Calculated properties

compound; case; theory; Mn–O distance (7th nearest O atom) [angstrom]; bond-stretching force constant k between Mn and its 7th closest O atom [eV/Å²]
baddeleyite-type HfO2; Mn dopant on a Hf site, charge state -2, 5 unpaired electrons; r2SCAN; 2.41; -0.6